Computed values

Q: What does RPBE//rev-vdW-DF2 give for cyclo[C(CH₂)CHCHCHCH]* → cyclo[C(CH)CHCHCHCH]* + H* on Rh(111) (remark: not checked against measurements)?
A: The reaction energy (each species adsorbed separately) is 0.59 eV.

Q: What does rev-vdW-DF2 give for the reaction SiCl3CH3* → SiCl2CH3* + Cl* on Ni/Si-terminated NiSi(111) (remark: not checked against measurements)?
A: The reaction energy (each species adsorbed separately) is -1.36 eV.

Q: What does r²SCAN+rVV10//rev-vdW-DF2 give for the reaction Ti(N(CH3)2)3(Cp)* → Ti(N(CH3)2)2(Cp)* + N(CH3)2* on Si-terminated C49-TiSi2(021) (axes a < c < b) (remark: this method puts whole depositions too far uphill)?
A: The reaction energy (each species adsorbed separately) is -1.71 eV.

Task: estimate the r²SCAN+rVV10//rev-vdW-DF2 result for cyclo[CCHCHCHCHCH]* + O* → cyclo[CCCHCHCHCH]* + OH* on Ru(101̄1) (remark: not checked against measurements).
Answer: reaction energy (each species adsorbed separately) 0.33 eV

Q: What does r²SCAN+rVV10//rev-vdW-DF2 give for H atom transfer from adsorbed CHNH to the Si-terminated CoSi₂(111) surface, leaving CNH* (remark: not checked against measurements)?
A: The reaction energy (each species adsorbed separately) is 0.55 eV.

Task: estimate the RPBE//r²SCAN+rVV10 result for the reaction AlHMe2 → AlMe2* + H* (dissociative adsorption) on bare Ir(111) surface (1.02 nm² supercell) (remark: not checked against measurements; other bonds change too).
Answer: reaction energy (from the separated reactants to the product) -2.40 eV

Task: estimate the RPBE//rev-vdW-DF2 result for the step Al(acac)(CH₃)_ads → Al(CH₃)_ads + acac_ads on the Al/Co-terminated CoAl(110) slab (acac: acetylacetonate) (remark: this method puts whole depositions too far uphill; the program warned about an electronic state).
Answer: reaction energy (each species adsorbed separately) 0.36 eV

Q: What does r²SCAN+rVV10//rev-vdW-DF2 give for the elementary step Mo(CH₂CHCHCH₂)₃* + O* → Mo(CH₂CHCHCH₂)₂* + CH₂CHCH(CH₂)O* on Mo(110) (remark: this method puts whole depositions too far uphill)?
A: The reaction energy (each species adsorbed separately) is 0.99 eV.

Q: What does ωB97M-V//r²SCAN+rVV10 give for the reaction Mo(cht)(CO)3 → Mo(cht)(CO)2* + CO (Mo(cht)(CO)3 = tricarbonyl(cycloheptatriene)molybdenum) on amorphous SiO₂ with a methylated surface, used as a model of SiOCH, having 2.8 Si-CH₃ and 1.4 OH per square nanometer (surface cell area 1.45 nm²) (remark: not checked against measurements; one patch of a glass that a learned potential made; the slab may have a lower form)?
A: The reaction energy (from the separated reactants to the adsorbed products) is 0.44 eV, the reaction energy (from the separated reactants to the separated products) is 0.61 eV and the desorption energy of the gaseous product is 0.17 eV.

Q: What does rev-vdW-DF2//r²SCAN+rVV10 give for the reaction SiH3(nBu) → C4H11Si* + H* (by C-H scission, with the H going to the surface's N; SiH3(nBu) = butylsilane) on bare TiN(100) (1.16 nm² cell) (remark: not checked against measurements)?
A: The reaction energy (from the separated reactants to the adsorbed products, with the surface annealed) is 0.10 eV.

Task: estimate the rev-vdW-DF2 result for the reaction between surface-bound NH₂ and one oxygen adatom that leaves NH and OH adsorbed on the Si-terminated (101̄1) face of hexagonal MoSi₂ (remark: not checked against measurements).
Answer: reaction energy (each species adsorbed separately) 0.44 eV

Q: What does HSE06-D3(BJ)//r²SCAN+rVV10 give for the reaction N-H* + HfCp2Cl2 → N-Hf(C5H5)2Cl* + HCl (HfCp2Cl2 = dichlorobis(cyclopentadienyl)hafnium) on a-Si₃N₄ slab terminated by NH₂ (4.3 nm⁻²) and NH (4.3 nm⁻²) (surface cell area 1.16 nm²) (remark: not checked against measurements; its edge-sharing tetrahedra may be unusually reactive; one patch of a glass that a learned potential made; the adsorbed by-product has given its proton to another atom; the slab has a lower form)?
A: The reaction energy (from the separated reactants to the adsorbed products) is -1.02 eV and the desorption energy of the gaseous product is 1.39 eV.

Q: What does rev-vdW-DF2 give for MoF₅* + H* → MoF₄* + HF* on Si-terminated Mo₃Si(110) (remark: this method puts whole depositions too far uphill; a bond is so stretched that an adsorbate may be little more than its pieces)?
A: The reaction energy (each species adsorbed separately) is 0.32 eV.

Q: What does RPBE//r²SCAN+rVV10 give for the reaction MoOCl4 → MoOCl3* + Cl* on bare W(110) surface (surface cell area 1.13 nm²) (remark: not checked against measurements)?
A: The reaction energy (from the separated reactants to the adsorbed products, with the surface annealed) is -4.71 eV.

Task: estimate the r²SCAN+rVV10 result for the etch step (*Si)2(*SiH)SiH + F2(g) → (*Si)2SiHF + *SiHF (F2 breaking the Si-Si dimer bond; doped with As; As in place of a subsurface Si, two bonds from the site) on H-terminated Si(100)-(2×1), one H per dimer atom (1.18 nm² supercell) (remark: not checked against measurements).
Answer: reaction energy (from the separated reactants to the product) -7.74 eV

Q: What does rev-vdW-DF2 give for the reaction of adsorbed H₂ with adsorbed Cl to give adsorbed HCl and adsorbed H on Si-terminated PtSi(011) (lattice constants b < a < c) (remark: not checked against measurements)?
A: The reaction energy (each species adsorbed separately) is 0.71 eV.

Task: estimate the optB88-vdW//rev-vdW-DF2 result for the reaction acac* → CH3C(CH)O* + CH3CO* on Al-terminated RuAl(100) (acac: acetylacetonate) (remark: not checked against measurements).
Answer: reaction energy (each species adsorbed separately) 0.36 eV

Q: What does optB88-vdW//r²SCAN+rVV10 give for the reaction PH2(tBu) → PH(tBu)* + H* (PH2(tBu) = (tert-butyl)phosphine) on OH-terminated amorphous HfO₂ (6.7 OH nm⁻²) (surface cell area 1.19 nm²) (remark: not checked against measurements; one patch of a glass that a learned potential made)?
A: The reaction energy (from the separated reactants to the adsorbed products) is 0.74 eV.

Q: What does optB88-vdW//r²SCAN+rVV10 give for the reaction [C5H7O2]* + MoO2Cl2 → Cl* + [C5H7O2]MoO2Cl* at a full inhibitor layer of acetylacetone (enol) (bound by Hacac → C5H7O2* + ½ H2; 2.7 per nm²) on bare Co(0001) surface (surface cell area 1.47 nm²) (remark: not checked against measurements)?
A: The reaction energy (from the separated reactants to the adsorbed products) is -0.39 eV.

Q: What does rev-vdW-DF2 give for the reaction Si(CH3)(OC(CF3)(CHC(CF3)(O)))* → hfac* + SiCH3* on Cu(111) (hfac: hexafluoroacetylacetonate) (remark: not checked against measurements)?
A: The reaction energy (each species adsorbed separately) is 0.54 eV.

Q: What does r²SCAN+rVV10//rev-vdW-DF2 give for the elementary step RhH(ads) → Rh(ads) + H(ads) on the Si-terminated (011) surface of MnP-type RhSi (axes b < a < c) (remark: this method puts whole depositions too far uphill)?
A: The reaction energy (each species adsorbed separately) is 0.20 eV.

Task: estimate the r²SCAN+rVV10//rev-vdW-DF2 result for CH₃NH* → CH₃* + NH* on Ni(111) (remark: not checked against measurements).
Answer: reaction energy (each species adsorbed separately) -0.51 eV

Task: estimate the rev-vdW-DF2 on r²SCAN+rVV10 geometries result for the reaction Hf-O + HF → Hf-F + H-O of one molecule with one Hf-O bond in HfAl₂O₅ in non-crystalline form (lowest obtained in a survey of bonds of the same type) (remark: the same calculation in r2SCAN+rVV10 missed its lab check on reaction energies; a learned potential made the glass; the search is unsure in glasses with a metal; the attacked bond doesn't fully break).
Answer: reaction energy (from the free gas and the empty glass, negative if favourable) -1.03 eV

Q: What does RPBE//rev-vdW-DF2 give for the reaction cyclo[C(CH2)CCCHCH]* → CH2C(C)CHCHC* on Sc/Si-terminated ScSi(010) (axes c < a < b) (remark: not checked against measurements)?
A: The reaction energy (each species adsorbed separately) is 0.55 eV.

Task: estimate the r²SCAN+rVV10//rev-vdW-DF2 result for the surface reaction MoOCl₄(ads) → MoOCl₃(ads) + Cl(ads) on the Mo/N-terminated (001) plane of β-Mo₂N (remark: this method puts whole depositions too far uphill).
Answer: reaction energy (each species adsorbed separately) -1.00 eV

Q: What does HSE06-D3(BJ)//r²SCAN+rVV10 give for the reaction As (adatom) + Si (top layer) → As (top layer) + Si (adatom) (an adatom's exchange into the top layer) on clean Si(001)-2×1, strained by +1.5% in its plane (2.44 nm² cell) (remark: not checked against measurements; a bare dimer is flat rather than buckled in some state; on this stretched face a flat dimer may be lower)?
A: The reaction energy is -0.32 eV.

Task: estimate the rev-vdW-DF2//r²SCAN+rVV10 result for the reaction GeH2* → GeH* + H* (decomposition of an adsorbed fragment; the group's H moves to a surface Ge atom that is two bonds from its site) bridging the two atoms of one dimer (Ge and Ge) on otherwise adsorbate-free Ge(001)-(2×1) (2.56 nm² supercell) (remark: not checked against measurements).
Answer: reaction energy -0.23 eV

Q: What does PBE0-D3(BJ) on r²SCAN+rVV10 geometries give for the reaction Si-O + H2 → Si-H + H-O of one molecule with one Si-O bond in organosilicate glass (SiCOH) with CH3/Si = 2/3 (Si₂₇C₁₈O₄₅H₅₄ model) (for one representative 1.64 Å Si–O bond, attacked Si coordinated by 3 O and 1 C, leaving O by 2 Si, Si–O–Si angle 134°) (remark: the same calculation in r2SCAN+rVV10 missed its lab check on reaction energies; the glass is a bond-switching model)?
A: The reaction energy (from the free gas and the empty glass, negative if favourable) is 1.07 eV.